When Au on Hf's site in monoclinic HfO2 [P21/c] (net spin 1 μB at charge -2 and 0 μB at charge -3) is calculated with HSE06 hybrid DFT (remark: it has rearranged away from the named sites), the transition level ε(2-/3-) measured from the VBM is 3.58 eV and the transition level ε(2-/3-) measured down from the CBM is 2.14 eV.
When an interstitial Al in organosilicate glass (SiCOH), CH3/Si = 1/3 (mean over cells' lowest sites) is calculated with DD-PBE0 on r²SCAN geometries (remark: not checked against measurements; the glass is a bond-switching model), the transition level ε(2+/+) measured from the VBM is 3.01 eV and the transition level ε(+/0) measured from the VBM is 7.10 eV.
We ran r²SCAN with HSE06 band edges on a Zn interstitial defect in diamond cubic Si (remark: a lower state may be missing; a charge may not be stable) and found that its transition level ε(2+/+) measured from the VBM is 0.27 eV and its transition level ε(2+/+) measured down from the CBM is 0.87 eV.
We ran HSE06 on r²SCAN geometries on interstitially incorporated Cu in amorphous HfAl<sub>2</sub>O<sub>5</sub> (mean over cells' lowest sites) (remark: not checked against measurements; a learned potential made the glass; a charge between them is left out, as it didn't stay on the guest) and found that its transition level ε(+/-) measured from the VBM is 4.45 eV.
When Mo on Sr's site in cubic SrTiO3 [Pm-3m] is calculated with DD-RSH-CAM (remark: less sure for a partly filled d or f shell), the transition level ε(4+/2+) measured from the VBM is 2.41 eV and the transition level ε(4+/2+) measured down from the CBM is 1.86 eV.
We ran r2SCAN meta-GGA on substitutional Ni on the Ga site in hexagonal GaN (net spin 3 μB at charge 0 and 2 μB at charge -1) (remark: this method missed its lab check) and found that its transition level ε(0/-) measured from the VBM is 1.51 eV and its transition level ε(0/-) measured down from the CBM is 0.86 eV.
We ran r2SCAN meta-GGA on a Zn interstitial defect in alpha-Ge (net spin 0 μB at charge +2 and 1 μB at charge +1) (remark: one charge would lose its carrier to a band; this method missed its lab check) and found that its transition level ε(2+/+) measured from the VBM is -0.14 eV and its transition level ε(2+/+) measured down from the CBM is 0.58 eV.
When freestanding monolayer h-BN with Zn substituted at the B site is calculated with r²SCAN+rVV10 (remark: such values missed their lab check), the transition level ε(+/0) measured from the VBM is -0.43 eV, the Fermi-level position of the +1/0 charge-state transition, with the vacuum level as zero is -6.47 eV, the transition level ε(0/-) measured from the VBM is 1.56 eV and the Fermi-level position of the 0/-1 charge-state transition, with the vacuum level as zero is -4.48 eV.
When a F interstitial defect in ferroelectric LiTaO<sub>3</sub> is calculated with HSE06 hybrid DFT (remark: a lower state may be missing; the host's gap is unsure; the guest may have taken a host atom's site; this method missed its lab check), the transition level ε(+/-) measured from the VBM is 2.47 eV and the transition level ε(+/-) measured down from the CBM is 3.02 eV.
When an Ir interstitial defect in beta-Si<sub>3</sub>N<sub>4</sub> (net spin 2 μB at charge +1 and 1 μB at charge 0) is calculated with r2SCAN meta-GGA (remark: this method missed its lab check), the transition level ε(+/0) measured from the VBM is 2.46 eV and the transition level ε(+/0) measured down from the CBM is 2.53 eV.
When substitutional Ca on the Al site in 2H-AlN (in its lowest form at each charge) is calculated with HSE06 hybrid DFT (remark: not checked against measurements), the transition level ε(+/0) measured from the VBM is 0.48 eV, the shift per unit pressure of the (+1/0) defect level measured from the valence band edge, E<sub>T</sub> − E<sub>V</sub> is -2 meV/GPa and the pressure coefficient of the (+1/0) transition level relative to the conduction band, as depth below the CBM is 45 meV/GPa.
When substitutional La on the Al site in zincblende AlAs is calculated with HSE06 hybrid DFT (remark: less sure for a partly filled d or f shell), the transition level ε(+/0) measured from the VBM is 0.39 eV and the transition level ε(+/0) measured down from the CBM is 1.70 eV.
We ran HSE06 hybrid DFT on a Si interstitial defect in diamond (C) (remark: a lower state may be missing; not converged with the cell's size; a charge may not be stable; the host's gap may be too narrow; this method missed its lab check) and found that its transition level ε(-/2-) measured from the VBM is 5.26 eV and its transition level ε(-/2-) measured down from the CBM is 0.04 eV.
We ran DD-RSH-CAM on substitutional Cr on the Ge site in α-quartz GeO<sub>2</sub> [P3<sub>1</sub>21, No. 152] (remark: less sure for a partly filled d or f shell; the host's gap may be too wide; this method missed its lab check) and found that its transition level ε(2+/+) measured from the VBM is 1.23 eV, its transition level ε(2+/+) measured down from the CBM is 7.44 eV, its transition level ε(+/0) measured from the VBM is 2.42 eV, its transition level ε(+/0) measured down from the CBM is 6.24 eV, its transition level ε(0/-) measured from the VBM is 5.66 eV and its transition level ε(0/-) measured down from the CBM is 3.01 eV.
We ran rev-vdW-DF2 on Cu adsorbed on free-standing single-layer 2H-MoS<sub>2</sub> (remark: depends on the cell's size; such values missed their lab check) and found that its transition level ε(0/-) measured from the VBM is 2.03 eV, its transition level ε(0/-) measured down from the CBM is -0.30 eV and its Fermi-level position of the 0/-1 charge-state transition, with the vacuum level as zero is -4.13 eV.
When a Na–vacancy defect pair (Na<sub>Mg</sub>–Va<sub>Mg</sub>) in B1 MgO (in its lowest form at each charge) is calculated with HSE06 hybrid DFT (remark: not checked against measurements), the transition level ε(+/0) measured from the VBM is 0.32 eV, the shift per unit pressure of the (+1/0) defect level measured from the valence band edge, E<sub>T</sub> − E<sub>V</sub> is -5 meV/GPa and the pressure coefficient of the (+1/0) transition level relative to the conduction band, as depth below the CBM is 69 meV/GPa.
When substitutional As on the O site in monoclinic ordered Hf<sub>0.5</sub>Zr<sub>0.5</sub>O<sub>2</sub> [P2<sub>1</sub>, No. 4] (an ordered alloy, on the 2a site with 2 Zr + 1 Hf + 1 O neighbours at a mean 2.21 Å) is calculated with HSE06 hybrid DFT (remark: an unsure finite-size correction; the host's gap may be too narrow; not checked against measurements), the transition level ε(7+/5+) measured from the VBM is 1.99 eV and the transition level ε(7+/5+) measured down from the CBM is 3.75 eV.
We ran dielectric-dependent range-separated hybrid r²SCAN on an adatom of Hf on free-standing monolayer 2H-MoSe2 (remark: a charge is only barely stable; such values missed their lab check) and found that its transition level ε(2+/+) measured from the VBM is 0.05 eV, its transition level ε(2+/+) measured down from the CBM is 2.39 eV and its Fermi-level position of the +2/+1 charge-state transition, with the vacuum level as zero is -5.94 eV.
We ran HSE06 hybrid DFT on substitutional C on the O site in rhombohedral YOF (remark: an unsure finite-size correction; the host's gap may be too narrow) and found that its transition level ε(6+/4+) measured from the VBM is 2.24 eV and its transition level ε(6+/4+) measured down from the CBM is 4.39 eV.
We ran DD-RSH-CAM on a W interstitial defect in monoclinic ordered Sc<sub>0.125</sub>Al<sub>0.875</sub>N [Cm, No. 8] (an ordered alloy) (remark: a lower state may be missing; spin-orbit coupling matters here, and is left out; less sure for a partly filled d or f shell; this method missed its lab check) and found that its transition level ε(5+/4+) measured from the VBM is 1.34 eV, its transition level ε(5+/4+) measured down from the CBM is 4.68 eV, its transition level ε(4+/3+) measured from the VBM is 1.87 eV, its transition level ε(4+/3+) measured down from the CBM is 4.14 eV, its transition level ε(3+/2+) measured from the VBM is 2.86 eV and its transition level ε(3+/2+) measured down from the CBM is 3.15 eV.
We ran r2SCAN meta-GGA on an extra Al atom in amorphous MgAl2O4 (mean over cells' lowest sites) (remark: not checked against measurements; a learned potential made the glass; an electronic state is unsure) and found that its transition level ε(+/0) measured from the VBM is 4.09 eV.
We ran HSE06 hybrid DFT on Li on Zn's site in InGaZnO4 [P2/m] (with its cations ordered, in its lowest form at each charge) (remark: not checked against measurements) and found that its transition level ε(0/-) measured from the VBM is 0.65 eV, its shift per unit pressure of the (0/-1) defect level measured from the valence band edge, E<sub>T</sub> − E<sub>V</sub> is -20 meV/GPa and its pressure coefficient of the (0/-1) transition level relative to the conduction band, as depth below the CBM is 43 meV/GPa.
When a Co interstitial defect in zincblende BP is calculated with HSE06 hybrid DFT (remark: a lower state may be missing; less sure for a partly filled d or f shell; a charge may not be stable; this method missed its lab check), the transition level ε(0/-) measured from the VBM is 1.86 eV and the transition level ε(0/-) measured down from the CBM is 0.10 eV.
When the N-for-O substitution in amorphous Ga-Zn oxide with 5 Ga to every 1 Zn (at an O site originally bonded to Ga at 1.81 Å, Ga at 1.87 Å, Ga at 1.96 Å) is calculated with HSE06 hybrid DFT (remark: a learned potential made the glass; not checked against measurements, and a related check on crystals missed; one site in one model), the transition level ε(+/-) measured from the VBM is 1.68 eV.